Calculated properties

M11 gives Mg_{Zn} in Cd₃ZnSe₄ (space group Pmm2, No. 25) (1-in-4 replacement) a theoretical width of the largest electronic gap close to E_F of 6.242 eV and a theoretical highest occupied to lowest unoccupied eigenvalue gap of 6.242 eV.
r2SCAN+rVV10 predicts that a Zr₄N(110) slab (space group Cmce, No. 64) (5.6 Å thick) has a surface energy per unit area of 2.44 J m-2.
HSE06 hybrid DFT gives a rock-salt indium monoarsenide(110) slab (space group Fm3̄m, No. 225) (8.0 Å thick) a density of states within about 0.2 eV of the Fermi energy of 0.276 states/eV per atom.
HSE06 hybrid DFT predicts that Mg substituting for V in V (space group Im-3m) (1 in 32) has a density of states within about 0.4 eV of the Fermi energy of 1.114 states/eV per atom.
HSE06 hybrid DFT predicts that TiNb₃MoNi (space group I4/mmm, No. 139) (remark: doubtful: the cell and its end members may not have kept one structure) has a mixing energy relative to Ti₄MoNi and Nb₄MoNi in the P4/mmm structure of -62.13 meV atom⁻¹.
DFT-LDA predicts that InSbTe₃ (space group Cm, No. 8) has a density of states within about 0.4 eV of the Fermi energy of 0.254 states/eV per atom.
BEEF-vdW predicts that La₆RhCo (space group R3̄, No. 148) (remark: doubtful: it includes the strain energy of another functional's geometry) has a formation energy from the elements of -0.22 eV/atom.
r2SCAN meta-GGA gives As substituting for Ru in B2 TiRu (space group Pm-3m) (1 in 16) a lattice parameter a of 3.071 Å, a mean dopant-site bond length (CN = 8) of 2.699 Å and a ΔV/V (per-atom volumes) of 0.403 %.
DFT (PBEsol) gives BaAgZn₂ (space group R3m, No. 160) a lowest zone-center optical phonon frequency (negative if imaginary) of 51.54 1/cm.
DFT (PBEsol) predicts that Zr₃CrAl₂C₂ (space group P3m1, No. 156) has a density of states within about 0.4 eV of the Fermi energy of 0.522 states/eV per atom, a spin polarization near the Fermi level of 4.45 % and a maximum site-projected spin moment of 1.116 Bohr magnetons.
r2SCAN meta-GGA predicts that a ZrNbRu₂(110) slab (space group Fm3̄m, No. 225) (6.7 Å thick) has a surface energy per unit area of 2.08 J m-2.
r2SCAN meta-GGA predicts that a FePt₂(001) slab (space group I4₁/amd, No. 141) (17.2 Å thick) has an electron work function of 5.19 eV.
r2SCAN meta-GGA gives Al substituting for In (site 1 of 3) in Pt3In2 (space group P63/mmc) (1 in 16) a lattice parameter a of 5.607 Å, a unit-cell edge length c of 13.75 Å, a mean dopant-site bond length (CN = 6) of 2.607 Å and a ΔV/V (per-atom volumes) of -0.782 %.
DFT (PBEsol) predicts that CdSnS₂ (space group P6₃mc, No. 186) has a cell volume per atom of 25.4 Å³ per atom.
MACE-MPA-0 (machine-learned potential) predicts that PtAg₃ (space group I4/mmm, No. 139) has a lowest zone-center optical phonon frequency (negative if imaginary) of 98.42 1/cm.
OFR2 gives BaSr₄Ca₈ (space group C2/m, No. 12) (remark: doubtful: it includes the strain energy of another functional's geometry) a formation energy from the elements of 0.02 eV/atom.
HSE06 hybrid DFT gives Al substituting for Mn (site 2 of 2) in Rb2Mn3O4 (space group P-1) (1 in 12) (remark: not the ground state) a lattice parameter a of 5.980 Å, a b-axis length of 6.606 Å, a unit-cell edge length c of 8.393 Å, a mean dopant-site bond length (CN = 4) of 1.788 Å and a ΔV/V (per-atom volumes) of -2.359 %.
DFT (PBEsol) predicts that N_{C} in Nb₄InC₂Se (space group P6̄m2, No. 187) (doped with 25% nitrogen) has a density of states within about 0.4 eV of the Fermi energy of 0.467 states/eV per atom.
r2SCAN meta-GGA predicts that a Hg₃SSe₂(100) slab (space group Cmc2₁, No. 36) (12.8 Å thick) has a VBM depth below vacuum of 5.66 eV.
HSE06 hybrid DFT gives Co substituting for Ni (site 3 of 3) in La2Ni3P4 (space group P-4m2) (1 in 12) a density of states within about 0.4 eV of the Fermi energy of 0.303 states/eV per atom.
PBEsol+SOC predicts that CrMn₂Si (space group P4/mmm, No. 123) has a density of states within about 0.2 eV of the Fermi energy of 0.701 states/eV per atom.
DFT (PBEsol) gives a neutral Pd vacancy in TaRuPtPd (space group Pmmm) (32-atom cell) a density of states within about 0.4 eV of the Fermi energy of 0.611 states/eV per atom.
GW (G0W0@r2SCAN) predicts that a Ga₃NP₂(010) slab (space group Imm2, No. 44) (5.5 Å thick) has a theoretical band-gap energy of 2.09 eV.
HSE12 predicts that Pd_{Ni} in NiCuSn₆ (space group R3̄, No. 148) (1-in-4 replacement) has a density of states within about 0.4 eV of the Fermi energy of 0.346 states/eV per atom.